- baddeleyite-type hafnium oxide, Co dopant on a Hf site (Co_Hf), charge 0, spin 5/2, about C1 symmetry, nucleus: O with 1 Co at 2.11 Å and 3 Hf at 2.14 to 2.26 Å, 2.11 Å from the atom with the most spin: r²SCAN on HSE06 geometries (remark: a lower, rearranged state exists) CQ(¹⁷O) -1.72 MHz, net spin within the atom's Voronoi cell 0.127 electrons
- alpha-quartz silica (space group P3_221), H-Ga pair (H_i–Ga_Si), charge +1, spin 1/2, about C1 symmetry, nucleus: O with 1 Si at 1.70 Å and 1 Ga at 1.91 Å, with the most spin: r²SCAN on HSE06 geometries (remark: HSE06, which gave the structure, may spread the hole too far) CQ(¹⁷O) -8.39 MHz, net spin within the atom's Voronoi cell 0.604 electrons
- ordered Hf0.5Zr0.5O2 (space group Pc), Cu dopant on a Hf site (Cu_Hf), polar orthorhombic phase, Hf and Zr in alternate (001) planes, charge 0, spin 3/2, about C1 symmetry, nucleus: O with 1 Cu at 2.03 Å, 1 Hf at 2.36 Å and 1 Zr at 2.37 Å, 2.03 Å from the atom with the most spin: r²SCAN on HSE06 geometries (remark: a lower, rearranged state exists) CQ(¹⁷O) -12.1 MHz, net spin within the atom's Voronoi cell 0.907 electrons